At the r2SCAN+U level, monoclinic Ag2CuMnO4 (space group No. 10) shows a G of 35.9 GPa, a Young's modulus E of 99.2 GPa, a negative ratio of transverse to axial strain of 0.38, a crystal density of 6.90 g/cm^3, a bulk modulus −V(∂P/∂V) of 125 GPa and an A^U of 8.0.
At the r2SCAN+U level, triclinic MgMo2O2(PO4)2 (space group No. 1) shows a m_h* along [011] of 0.70 m_e and a hole effective mass along a direction 26° from [1−11] of 38 m_e.
At the r²SCAN level, trigonal CaLaCu2Ga2 (space group No. 164) shows a volume per atom of 21.6 Å³ per atom.
According to r²SCAN, orthorhombic Sr7TiN6 (space group No. 60) has an electron effective mass of 0.62 m_e.